Calculated properties

Crystal	Space group	Theory	Depairing current density without defects [MA/cm²]
Ni₃Sn₄	C2/m	derived from Eliashberg theory (on r²SCAN's linear response, with PBEsol's spin-orbit correction)	0.00
Ta₃Be₂	P4/mbm	derived from Eliashberg theory (on r²SCAN's linear response, with PBEsol's spin-orbit correction)	25
LaAu₄Sn₁₂	Im3̄	derived from Eliashberg theory (on r²SCAN's linear response, with PBEsol's spin-orbit correction)	0.46
Hf₂ZrN	Cmmm	derived from Eliashberg theory (on r²SCAN's linear response, with PBEsol's spin-orbit correction)	0.00
YHf₂N₃	P3̄m1	derived from Eliashberg theory (on r²SCAN's linear response, with PBEsol's spin-orbit correction)	43